Simulation summary

At the GGA-PBEsol level, lithium substituting for copper in MnCu6O8 (#139) (1 in 12) shows a mean density of states in a window of roughly ±0.4 eV centred on EF of 0.395 states/eV per atom, a spin polarisation in the vicinity of the Fermi level of 7.87 % and a cell spin magnetic moment of 4.794 μB.